[PBEsol] amorphous SiO2 surface with 4.1 OH groups per nm², band of the O-H stretch of hydrogen-bonded OH bonded to Si (the 3rd highest in wavenumber of 3 such; one mode per cell) at the reacting site before the step O-H* + O-Hf(C5H5)(NMe2)2* → (O)2Hf(C5H5)(NMe2)* + HNMe2 (earlier: HfCp(NMe2)3 binds at O-H and loses NMe2 as HNMe2), 1.5 nm² cell (remark: one small patch, and a learned potential made the glass): average bond length for the stretching mode = 1.024 Å
[PBEsol on HSE06 geometries] B4 zinc(II) oxide, copper-on-zinc substitution, charge +1, spin 1, about C1 symmetry, nucleus: Cu with 4 O at 1.88 to 1.91 Å, part of the defect and with the most spin (remark: transition-metal guests' couplings missed their lab check; much of the isotropic part may be the PAW potential's error; the orbital term is left out, and may be large): copper-63 isotropic hyperfine parameter = -130 MHz
[ωB97M-V//ωB97X-D3(BJ)] FeO⁺ + Br dissociation pathway of isolated FeOBr⁺ (remark: not checked against measurements; the double hybrid and the other functionals disagree): E_diss at 0 K = 1.67 eV
[r²SCAN+rVV10] polar orthorhombic (Pca21) ZrO2 with Si on 6.25% of the cation sites, (001) film at -2% biaxial strain, one quasi-random Zr30Si2O64 cell, uniform polarization reversal with oxygen crossing the cation planes, through Pbcm (remark: not checked against measurements): switching barrier Eb = 138.4 meV per formula unit, total energy change on polarization reversal with the dopant configuration frozen = -4.3 meV per formula unit, Ps = ΔP/2 along the c axis = 77.6 μC/cm²
[LAK on r²SCAN geometries] a-InGaZnO4 at a low density of 5.24 g/cm³, Ga atom (bonded to 5 O at 1.88 to 2.09 Å), defect-free, quenched sample 1 (remark: such values missed their lab check; a learned potential made the glass; the sign means little, as η is near 1): C_Q(⁷¹Ga) = 26.2 MHz
[CCSD(T)//ωB97X-D3(BJ)] dissociative electron ionisation of an isolated WO(NH2) molecule into W(NH2)⁺, atomic oxygen and 2 outgoing electrons (remark: not checked against measurements): thermochemical threshold Eth(0 K) = 14.26 eV
[r²SCAN+rVV10//rev-vdW-DF2] reaction Cu(CH3N(CH3)CH2C(CH3)O)(dmap)* → Cu(dmap)* + CH3N(CH3)CH2C(CH3)O* on Cu(111), dmap: 1-dimethylamino-2-propoxide (remark: the same calculation in rev-vdW-DF2 missed its lab check; no saddle was found on the path): energy barrier of the proposed pathway from the adsorbed reactant = 0.10 eV
[PBEsol] antipolar orthorhombic (Pbca) HfO2 with Sn on 3.12% of the cation sites and uncompensated vacancies on 3.12% of the O sites, stress-free, one quasi-random Hf31SnO62 cell (remark: not checked against measurements): ΔE relative to the polar Pca2_1 phase = -7.5 meV per formula unit
[DD-RSH-CAM] GeSi3 (P-4m2), Ba on Ge's site, an ordered alloy: shortest Ba–Si bond length, q = 0 = 3.02 Å, Ba off-site displacement, q = 0 = 1.13 Å, shortest Ba–Si bond length, q = -1 = 3.06 Å, Ba off-site displacement, q = -1 = 1.09 Å, shortest Ba–Si bond length, q = -2 = 3.09 Å, Ba off-site displacement, q = -2 = 1.08 Å
[transition-state theory on HSE06-D3(BJ) on r²SCAN+rVV10 geometries] single N2 molecule on suspended graphene with a one-ring hexavacancy whose 6 edge carbons are substituted by oxygen (remark: not checked against measurements; rough, by a factor of ten or more; no tunnelling): log10 of the permeation rate per pore in s⁻¹ from the gas at 1 bar and 25 °C = 2.2, log10 of the permeation rate per pore in s⁻¹ from the gas at 1 bar and 400 °C = 4.1
[ωB97X-D3(BJ)] transition state of the gas-phase ligand exchange Ru(EtCp)(dmpd) + AlH3 → RuH(dmpd) + AlH2(EtCp), singlet path, step 1 of 2; dmpd: 2,4-dimethylpentadienyl: Al–C distance (bond formed in the reaction) = 2.22 Å, MBO of the Al–C bond that forms in the reaction = 0.48
[RPBE on rescaled rev-vdW-DF2 geometries] Mo(110) with one Mo atom 2.1 Å below the surface replaced by Mg (remark: the same calculation in rev-vdW-DF2 missed its lab check on pure metals): substitution energy E_sub (Mg on the Mo site, elemental solid reference states) = 0.91 eV, energy of segregation from the corresponding site 4.4 Å deep to this site (negative if favorable) = 0.15 eV
[r²SCAN] wurtzite GaN alloyed with Y at 16.7% of the cation sites, (0001) film at +1% biaxial strain, one quasi-random Ga40Y8N48 cell, uniform polarization reversal through the layered hexagonal structure (remark: not checked against measurements): switching barrier Eb = 400.0 meV per formula unit, total energy change on polarization reversal with the dopant configuration frozen = 1.8 meV per formula unit
[r²SCAN + Boltzmann transport with a constant relaxation time] ZnCaGe (P6_3/mmc), r2SCAN structure (remark: this method missed its lab check on Hall coefficients for a constant mean free path; the mean Hall coefficient's sign depends on the scattering that is assumed): low-field Hall coefficient R0 for H ∥ a at T = 295 K = 68.2 ×10⁻¹⁰ m³/C, low-field ordinary Hall coeff. (295 K, B ∥ c, n-type negative) = 401 ×10⁻¹⁰ m³/C, ordinary Hall effect (OHE) coefficient averaged over orientations at 295 K (weak field, negative for electrons) = 179 ×10⁻¹⁰ m³/C
[r²SCAN] Si dangling bond (backed by three O) near the interface of nitrided SiO2 on Si0.75Ge0.25(110) strained to Si, 6.1 Å into the amorphous SiO2 from interface 1 (remark: one site in one model; a lower electronic state wasn't relaxed; the same calculation in HSE06 missed its lab check): effective correlation energy U_eff at charge state 0 = 1.55 eV
[r²SCAN on r²SCAN+rVV10 geometries] bare NiAl(110), intact adsorbed H2Se, coverage 1.08 per nm² (remark: at best metastable, as a reacted form is lower): work function after adsorption = 4.14 eV
[PBEsol on r²SCAN geometries] niobium mononitride (P-6m2), vacancy-mediated niobium self-diffusion, self-diffusion (remark: not checked against measurements; activation energies built on it missed their lab check): migration energy for three-dimensional diffusion = 3.16 eV
[HSE06 (partly with r²SCAN force constants) + T-matrix and Boltzmann transport] beta-gallia, vacant Ga lattice site, tetrahedral Ga site, charge -3, no free-carrier scattering, 1e20 defects/cm³, averaged over directions (remark: the same calculation in r2SCAN missed its lab check on dopants that give free carriers; the defect's scattering is probably a little low; the change in the bonds probably reaches beyond the atoms calculated; probably a little high, from the phonon mesh; a lower structure may have been missed; this charge state may not be the stable one): κL reduction at 300 K = 27 %, added lattice thermal resistivity Δ(1/κL) at 300 K = 22 m K/kW
[detailed balance with unit sticking on r²SCAN+rVV10//rev-vdW-DF2] HF* on Rh(111) (remark: the same calculation in rev-vdW-DF2 missed its lab check on binding energies; the slab's lower magnetic state isn't used): desorption rate constant at 200 °C, log10(k/s⁻¹) = 11.0, desorption rate constant at 300 °C, log10(k/s⁻¹) = 11.3, desorption rate constant at 400 °C, log10(k/s⁻¹) = 11.5
[transition-state theory on HSE06-D3(BJ)//r²SCAN+rVV10] amorphous Si3N4 film surface with NH2 and NH site densities of 4.3 and 4.3 nm⁻², respectively, reaction [C3H6Cl2Si]H* + RuO4 → [C3H6Cl2Si]ORuO2(OH)* at a full inhibitor layer of trichloro(propyl)silane (bound by Si(nPr)Cl3 + H* → SiC3H7Cl2* + HCl; 2.6 per nm²), 1.16 nm² cell, gas at 10 Pa (remark: not checked against measurements; its edge-sharing tetrahedra may be unusually reactive; its electronic state is in doubt; one patch of a glass that a learned potential made; the slab has a lower form; with estimated vibrations): Arrhenius activation energy of the reaction from the adsorbed state at 250 °C = 0.94 eV, log10 of the first-order rate constant for reaction of the adsorbed species, in s⁻¹, at 250 °C = 3.1, log10 of the rate constant of the reverse reaction in s⁻¹ at 250 °C = -8.8, log10 of the reactive sticking coefficient at 250 °C = -9.5
[PBE0-D3(BJ)] gaseous Mg(Me-amd)2, Me-amd: N,N'-dimethylacetamidinato: min. d(Mg-N) (central atom–ligand) = 2.049 Å, upper end of the range of central Mg to ligand N distances = 2.053 Å, q_IAO of the central Mg = 1.57 e, central-atom Mg charge from Bader charge analysis = 1.72 e
[ωB97M-V with measured sublimation enthalpies and rev-vdW-DF2's formation energy of the solid] reaction Ti(N(CH3)2)3Cp(g) + 2 [AlCl3]2(g) + 13/2 H2(g) → Al3Ti(s) + AlHCl2(g) + 3 CH3NCH2(g) + 5/2 C2H4(g) + 10 HCl(g) (remark: this method missed its lab check): ΔH_rxn(298 K) = 16.67 eV
[B2GP-PLYP-D3(BJ)//ωB97X-D3(BJ)] gas-phase dissociation GaMe2(NH3) → GaMe2 + NH3 (remark: not checked against measurements): 0 K bond dissociation energy = 0.55 eV
[ωB97X-D3(BJ)] gaseous NiPr2⁺, singlet, rearranged, cation of: diisopropylaminyl radical: ZPVE = 5.338 eV
[PBE0-D3(BJ)//ωB97X-D3(BJ)] dissociative electron capture by gaseous GeFI to give GeF + I⁻ (remark: not checked against measurements): thermochemical threshold Eth(0 K) = -0.03 eV
[r²SCAN+rVV10] polar orthorhombic (Pca21) ZrO2 with Ca on 3.12% of the cation sites and Mo on 3.12% of the cation sites, stress-free, one quasi-random Zr30CaMoO64 cell, uniform polarization reversal with oxygen crossing the cation planes, through Pbcm (remark: this method missed its lab check; real films switch at far lower fields): intrinsic Ec from the steepest slope of the path (forward) = 14.0 MV/cm, backward-switching intrinsic Ec, from the steepest gradient of the energy–polarization path = 14.4 MV/cm
[rev-vdW-DF2] CCC(CH2)CO* dissociation into CH2CCC* and CO* on Ru(10-15) (remark: this method missed its lab check): activation energy from the adsorbed reactant = 0.94 eV
[r²SCAN+rVV10] La-doped polar orthorhombic ZrO2 (Pca2₁) with La on 6.25% of cation sites and charge-compensating vacancies on 1.56% of O sites, (111) film at -1% biaxial strain, one quasi-random Zr30La2O63 cell (remark: not checked against measurements): unit-cell parameter a = 5.274 Å, b-axis length = 5.070 Å, c-axis lattice parameter = 5.121 Å
[PBE0-D3(BJ)//ωB97X-D3(BJ)] gas-phase dissociative ionization e⁻ + CrO2Me2 → CrO2Me⁺ (rearranged) + CH3 + 2 e⁻ (remark: not checked against measurements; the double hybrid and the other functionals disagree): thermochemical threshold Eth(0 K) = 9.86 eV
[ωB97M-V//ωB97X-D3(BJ)] gaseous PtH, name: platinum monohydride: multiplicity of the most stable spin state = 2
[a collision-limit estimate on PBE0-D3(BJ)] the gas-phase reaction MoCl(NH2)4 → Mo(NH2)4 + Cl (remark: not checked against measurements): maximum possible log10 k∞ at 200 °C, k∞ in s⁻¹ = -21.5, maximum possible log10 k∞ at 300 °C, k∞ in s⁻¹ = -15.1, maximum possible log10 k∞ at 400 °C, k∞ in s⁻¹ = -10.5
[r²SCAN] copper dialuminide (I4/mcm), nickel-on-copper substitution: Ni Bader charge = -2.90 e, local magnetic moment on Ni = 0.0 μB, relaxation volume ΔV_rel = -2.7 Å^3, shortest nickel-copper distance = 2.42 Å, shortest nickel-aluminum distance = 2.50 Å